{"compound": "wurtzite gallium nitride", "space_group": "P63mc", "system": "nitrogen-on-gallium antisite defect (NGa), charge +1, spin 1/2, about C3v symmetry, nucleus: Ga with 4 N at 1.91 to 2.04 Å, 2.91 Å from the atom with the most spin, mean of 3 alike", "method": "PBEsol on HSE06 geometries", "⁶⁹Ga nuclear quadrupole coupling eQV_zz/h [MHz]": 26.5, "atomic spin population (Voronoi partitioning) [electrons]": 0.018}